DFT results

compound	space group	functional	result	experiment
KMnCr₂S₅	C2/m, no. 12	r²SCAN	volume 19.6 Å³/atom	-
CaHf₃O₆F₂	P2/c, no. 13	r2SCAN+rVV10	density 8.27 g/cm³; cohesive energy 7.29 eV/atom	-
Cs4Au2O	C2/m	r²SCAN	volume 38.2 Å³/atom	-
CeCoPa₂O₈	P4₂/nnm, no. 134	r2SCAN+U	formation energy -3.47 eV/atom	-
TaOs	Pmma, no. 51	GGA-PBE	volume 16.3 Å³/atom	-
MnUF₆	P2₁/m, no. 11	r2SCAN+U	density 6.86 g/cm³	-
pyrite-type platinum diphosphide	Pa3̄, no. 205	r2SCAN+rVV10	density 9.16 g/cm³; energy above competing phases -362 meV/atom; cohesive energy 5.20 eV/atom	density 9.238 g/cm³ (300 K)
Mn₄Si	Immm, no. 71	r²SCAN	largest atomic moment 3.43 μB; magnetisation 0.00 T; size of the spin polarisation at Fermi level 0.0 %; lead of parallel spins over the best other order -192.1 meV per magnetic atom	-